According to GGA-PBEsol, CoWP (cobalt tungsten phosphide) (Pnma) (+2.4% shear strain between [010] and [001]) has a DOS near E_F (about ±0.4 eV) of 0.620 states/eV per atom, an E(ε) − E(0) of 2.691 meV/atom and a shear stress of 3.003 GPa.